crystal  space group  experiment  functional  result
monoclinic Li3Be2I7  C2/m, No. 12  -  HSE06 hybrid DFT  calculated least direct gap 4.55 eV; calculated band gap with spin-orbit coupling 4.24 eV
trigonal SrAlSiH  P3m1, No. 156  -  HSE06 hybrid DFT  calculated least direct gap 1.73 eV
tetragonal ordered Cs0.2Rb0.6Na0.2H  P4/nmm, No. 129  -  HSE06 hybrid DFT  calculated least direct gap 3.92 eV
trigonal CaGaSiH  P3m1, No. 156  -  r2SCAN meta-GGA  calculated least direct gap 1.55 eV
SnAs2S  Pmn21  -  HSE06 hybrid DFT  calculated least direct gap 1.00 eV
β-NaFeO2-type lithium gallium selenide  -  band gap = 3.65 eV (single crystal, 298 K)  HSE06 hybrid DFT  calculated least direct gap 3.21 eV
rhombohedral LiSnN  R-3m, No. 166  -  r2SCAN meta-GGA  calculated least direct gap 1.82 eV
orthorhombic tin disulfide  Pmmn, No. 59  SnS2 (CdI2 type, P-3m1): smallest direct gap = 2.88 eV (single crystal, forbidden direct transitions, optical absorption); SnS2 (P-3m1): band gap = 2.17 eV, density = 4.5 g/cm³ (288 to 298 K)  HSE06+D3  calculated least direct gap 1.15 eV; calculated band gap with spin-orbit coupling 0.91 eV; density 4.60 g/cm³; energy above competing phases 79 meV/atom
triclinic Pb2(BO3)F  P1, No. 1  -  HSE06 hybrid DFT  calculated least direct gap 4.25 eV; calculated band gap with spin-orbit coupling 3.87 eV
orthorhombic ZnHfSe3  Cmc2_1, No. 36  -  HSE06+D3  calculated least direct gap 1.55 eV; calculated band gap with spin-orbit coupling 1.33 eV; density 6.82 g/cm³; energy above competing phases 121 meV/atom
monoclinic BaPb3Cl8  Pm, No. 6  -  HSE06 hybrid DFT  calculated least direct gap 4.80 eV
alpha-alumina  -  band gap = 8.8 eV (α, direct)  HSE06 hybrid DFT  calculated least direct gap 8.10 eV